Task: estimate the PBE0-D3(BJ) result for the gas-phase reaction TaF4(NMe2) → TaF3(NMe2) + F.
Answer: Ta-F bond length to the leaving ligand in the reactant 1.881 Å, summed Wiberg-Mayer bond order to the departing ligand 0.79, relaxed stretching force constant of the bond being broken 421 N/m, atoms-in-molecules (AIM) charge on the leaving ligand in the reactant -0.69 e and non-ZPE-corrected dissociation energy to fragments in their unrelaxed geometries 666 kJ mol⁻¹

Q: What does PBE0-D3(BJ) give for the gas-phase reaction TaF3Cl2 → TaF2Cl2 + F?
A: The Ta-F bond length to the leaving ligand in the reactant is 1.872 Å, the summed Wiberg-Mayer bond order to the departing ligand is 0.81, the relaxed stretching force constant of the bond being broken is 445 N/m, the atoms-in-molecules (AIM) charge on the leaving ligand in the reactant is -0.67 e and the non-ZPE-corrected dissociation energy to fragments in their unrelaxed geometries is 625 kJ mol⁻¹.

Q: What does PBE0-D3(BJ) give for the gas-phase reaction TaF4I → TaF3I + F?
A: The Ta-F bond length to the leaving ligand in the reactant is 1.871 Å, the summed Wiberg-Mayer bond order to the departing ligand is 0.81, the relaxed stretching force constant of the bond being broken is 446 N/m, the atoms-in-molecules (AIM) charge on the leaving ligand in the reactant is -0.67 e and the non-ZPE-corrected dissociation energy to fragments in their unrelaxed geometries is 625 kJ mol⁻¹.